DFT results

- the reaction MoO2Cl2* → MoO2Cl* + Cl* on Mo(110) precovered with 10.7 Si per nm², 1.12 nm² cell: harmonic transition-state theory on optB88-vdW//rev-vdW-DF2 (remark: the same calculation in rev-vdW-DF2 missed its lab check on clean surfaces' barriers; may be too fast, as any rise to the separated fragments isn't counted) log10 of the fraction of gas-phase collisions with the surface that lead to reaction at 300 °C 0.0
- Rh(CH₂CHCH₂)₃* → Rh(CH₂CHCH₂)₂* + CH₂CHCH₂* on NH-precovered Rh(111) (5.7 NH/nm²), supercell area of 1.57 nm²: harmonic transition-state theory on optB88-vdW//rev-vdW-DF2 (remark: the same calculation in rev-vdW-DF2 missed its lab check on clean surfaces' barriers; any barrier to entering the layer is left out; no saddle, and the path may rise further; may be too fast, as any rise to the separated fragments isn't counted) log10(reaction probability per collision from the gas) at 300 °C, site blocking by the layer ignored -4.3
- RuO₃(a) → RuO₂(a) + O(a) on the Ru(0001) surface with a preadsorbed oxygen density of 9.8 atoms/nm², supercell area of 1.02 nm²: harmonic transition-state theory on rev-vdW-DF2 (remark: this method missed its lab check on clean surfaces' barriers; any barrier to entering the layer is left out) log10(reaction probability per collision from the gas) at 300 °C, site blocking by the layer ignored 0.0
- (CH₃)₂NNH₂* → CH₃N(CH₂)NH₂* + H* on Ir(111) precovered with 11.6 F/nm², supercell area of 1.03 nm²: harmonic transition-state theory on r²SCAN+rVV10//rev-vdW-DF2 (remark: the same calculation in rev-vdW-DF2 missed its lab check on clean surfaces' barriers; any barrier to entering the layer is left out; may be too fast, as any rise to the separated fragments isn't counted) log10(reaction probability per collision from the gas) at 300 °C, site blocking by the layer ignored 0.0